First-principles data

With EV93, we obtain for orthorhombic Ir2Ni (space group #71) a density of states within about 0.2 eV of the Fermi level of 1.136 states/eV per atom and a mean Fermi velocity of 3.556 10⁵ m/s. Calculations on the (100) surface plane of tetragonal Sr2Ag2NiO2Se2 (space group #139) (4.0 Å film) with DFT-r2SCAN yield a density of states within about 0.2 eV of the Fermi level of 0.180 states/eV per atom, a spin polarisation near the Fermi level of -58.99 % and a largest spin moment on one atom of 1.328 μB. With HSEsol, we obtain for the (001) surface of YbNiGa (space group Pnma) (7.3 Å film) (remark: doubtful) a density of states within about 0.2 eV of the Fermi level of 0.485 states/eV per atom. With DFT-PBEsol, we obtain for the (010) surface plane of triclinic TiNb2Mo6 (space group #2) (13.3 Å film) a density of states within about 0.2 eV of the Fermi level of 0.813 states/eV per atom. Calculations on the (010) surface of Ag5Sn (space group C2/m) (8.8 Å film) with DFT-r2SCAN yield a density of states within about 0.2 eV of the Fermi level of 0.238 states/eV per atom. With r2SCAN-L, we obtain for MgLaNiAl (space group Cmc21) a density of states within about 0.2 eV of the Fermi level of 0.401 states/eV per atom. With HISS, we obtain for the (110) surface plane of cubic Mn2FeAs (space group #216) (6.0 Å film) a density of states within about 0.2 eV of the Fermi level of 0.228 states/eV per atom, a spin polarisation near the Fermi level of 4.65 % and a largest spin moment on one atom of 4.040 μB. Calculations on the (10-10) surface plane of hexagonal TiIrPt (space group #194) (11.3 Å film) with DFT-PBEsol yield a density of states within about 0.2 eV of the Fermi level of 0.591 states/eV per atom. Calculations on the (010) surface of Sc7Co2S2 (space group Imm2) (20.3 Å film) with HSE12s yield a density of states within about 0.2 eV of the Fermi level of 0.555 states/eV per atom. With HISS, we obtain for the (10-11) surface of Fe2Sb3 (space group R-3c) (7.8 Å film) a density of states within about 0.2 eV of the Fermi level of 0.176 states/eV per atom, a spin polarisation near the Fermi level of 74.95 % and a largest spin moment on one atom of 2.984 μB. Calculations on the (010) surface plane of orthorhombic HfAu5 (space group #65) (18.1 Å film) with r2SCAN+SOC yield a density of states within about 0.2 eV of the Fermi level of 0.450 states/eV per atom. With r2SCAN+rVV10, we obtain for the (0001) surface plane of rhombohedral MgNi2Cu3 (space group #166) (18.8 Å film) (remark: doubtful) a density of states within about 0.2 eV of the Fermi level of 0.663 states/eV per atom. Calculations on the (101) surface plane of tetragonal Y2NiAl4Si2 (space group #139) (8.0 Å film) with DFT (LDA) (remark: doubtful) yield a density of states within about 0.2 eV of the Fermi level of 0.527 states/eV per atom. Calculations on the (11-20) surface plane of hexagonal Sc3O (space group #182) (8.4 Å film) with DFT-HSE06 yield a density of states within about 0.2 eV of the Fermi level of 0.687 states/eV per atom. Calculations on the (100) surface of ZrNbSb (space group Pnma) (11.0 Å film) with DFT-HSE06 yield a density of states within about 0.2 eV of the Fermi level of 0.507 states/eV per atom. With r2SCAN+SOC, we obtain for the (110) surface plane of tetragonal HfZr4C5 (space group #139) (9.3 Å film) a density of states within about 0.2 eV of the Fermi level of 0.140 states/eV per atom.